First-principles data

formula	system	theory	remark	result
amorphous SiO2 with 4.1 OH per nm²	reaction [C8H18O3P]* + Mo(CO)6 → [C8H18O3P]Mo(CO)5* + CO at a full inhibitor layer of octylphosphonic acid (bound by OctPO3H2 + OH* → PC8H18O3* + H2O; 4.1 per nm²), 1.45 nm² cell	HSE06-D3(BJ)//r²SCAN+rVV10	not checked against measurements; a higher saddle may lie on the way; one patch of a glass that a learned potential made; the slab has a lower form	ΔE‡ relative to the separated reactants 2.88 eV; activation barrier from the adsorbed state 3.41 eV
amorphous HfO2 with 6.7×10¹⁴ OH/cm²	reaction [C5H7O2]* + HfCpCl3 → Cl* + [C5H7O2]Hf(C5H5)Cl2* (HfCpCl3 = trichloro(cyclopentadienyl)hafnium) at a full inhibitor layer of acetylacetone (enol) (bound by Hacac + OH* → C5H7O2* + H2O; 3.3 per nm²), slab cell with a surface area of 1.19 nm²	rev-vdW-DF2//r²SCAN+rVV10	not checked against measurements; from a constrained structure, not a true saddle; one patch of a glass that a learned potential made; the true top may be higher	ΔE‡ relative to the separated reactants 1.01 eV
bare W(110)	reaction WF6 → WF5* + F* at a full inhibitor layer of acetylacetone (enol) (bound by Hacac → C5H7O2* + ½ H2; 2.7 per nm²), less one molecule per cell,, 1.48 nm² cell	r²SCAN+rVV10	not checked against measurements; an unconfirmed saddle	ΔE‡ relative to the separated reactants -2.57 eV; activation barrier from the adsorbed state 0.01 eV; shift of the transition-state energy by the inhibitor, inhibited less uninhibited surface, each at its best site -0.47 eV
bare copper(100)	reaction Hf(NMe2)4 → Hf(NMe2)3* + NMe2* (Hf(NMe2)4 = tetrakis(dimethylamido)hafnium) at a full inhibitor layer of aniline (bound by aniline → C6H6N* + ½ H2; 3.9 per nm²), slab cell with a surface area of 1.01 nm²	rev-vdW-DF2//r²SCAN+rVV10	not checked against measurements; a higher saddle may lie on the way; a lower path may exist; an unconfirmed saddle; the inhibitors move aside, over an unknown barrier	ΔE‡ relative to the separated reactants 2.31 eV; activation barrier from the adsorbed state 2.99 eV
bare ruthenium(0001)	reaction CoCp2 → C10H9Co* + H* (by C-H scission; CoCp2 = bis(cyclopentadienyl)cobalt) at a full inhibitor layer of butanethiol (bound by BuSH → C4H9S* + ½ H2; 5.7 per nm²), slab cell with a surface area of 1.57 nm²	rev-vdW-DF2//r²SCAN+rVV10	not checked against measurements; a structure isn't fully relaxed; from a constrained structure, not a true saddle; the inhibitors move aside, over an unknown barrier	ΔE‡ relative to the separated reactants 4.58 eV; activation barrier from the adsorbed state 5.12 eV; shift of the transition-state energy by the inhibitor, inhibited less uninhibited surface, each at its best site 6.02 eV
pristine TiN(100)	reaction SiH3(NSi2H6) → SiH3* + NSi2H6* at a full inhibitor layer of butanethiol (bound by BuSH → C4H9S* + ½ H2; 5.6 per nm²), slab cell with a surface area of 1.78 nm²	rev-vdW-DF2//r²SCAN+rVV10	not checked against measurements; from a constrained structure, not a true saddle; the inhibitors move aside, over an unknown barrier; the reference layer relaxed to a lower form	ΔE‡ relative to the separated reactants 4.46 eV; activation barrier from the adsorbed state 4.76 eV; shift of the transition-state energy by the inhibitor, inhibited less uninhibited surface, each at its best site 5.98 eV